r2SCAN meta-GGA run on Ba2Zn2AsPO (Cm) finished: rms displacement of As along one axis at 0 K = 4.2 pm, rms displacement of As along one axis at 300 K = 8.9 pm, rms displacement of Ba along one axis at 0 K = 4.0 pm, rms displacement of Ba along one axis at 300 K = 10.2 pm
r2SCAN meta-GGA run on ordered Sn0.75Ge0.25O2 (Immm) finished: rms displacement of O along one axis at 0 K = 5.2 pm, rms displacement of O along one axis at 300 K = 7.1 pm, rms displacement of Ge along one axis at 0 K = 3.3 pm, rms displacement of Ge along one axis at 300 K = 5.5 pm, rms displacement of Sn along one axis at 0 K = 2.9 pm, rms displacement of Sn along one axis at 300 K = 5.3 pm